Calculated properties

SCAN gives PbSiCSn (space group R3m, no. 160) a density of electronic states g(E) within roughly 0.2 eV on either side of the Fermi level of 0.356 states/eV per atom and a mean Fermi velocity ⟨vF⟩ of 8.333 10⁵ m/s.